Within r²SCAN, ordered Cd0.2Hg0.8Se (space group No. 44) is found to have a Hill-averaged shear modulus GH of 13.84 GPa, a VRH-averaged elastic modulus E of 38.05 GPa, a VRH Poisson's ratio of 0.374, a longitudinal acoustic velocity (polycrystalline average) of 3.059 km/s, a polycrystalline shear wave velocity of 1.371 km/s and a Debye temperature from elastic constants of 149.0 K. ordered Hf0.5Ti0.5NiSi2 (space group No. 6) was studied in MACE-MPA-0 (machine-learned potential), where its Hill-averaged shear modulus GH equals 58.71 GPa and its VRH-averaged elastic modulus E equals 154.3 GPa. Within MACE-MPA-0 (machine-learned potential), TaNbN2 (space group Pc) is found to have a Hill-averaged shear modulus GH of 152.2 GPa, a VRH-averaged elastic modulus E of 398.9 GPa, a VRH Poisson's ratio of 0.310, a longitudinal acoustic velocity (polycrystalline average) of 6.951 km/s, a polycrystalline shear wave velocity of 3.645 km/s and a Debye temperature from elastic constants of 546.8 K. Within MACE-MPA-0+D3(BJ) (machine-learned potential), Zn2NBr (space group No. 62) is found to have a Hill-averaged shear modulus GH of 20.47 GPa, a VRH-averaged elastic modulus E of 54.70 GPa, a VRH Poisson's ratio of 0.336, a longitudinal acoustic velocity (polycrystalline average) of 4.006 km/s, a polycrystalline shear wave velocity of 1.991 km/s and a Debye temperature from elastic constants of 253.6 K.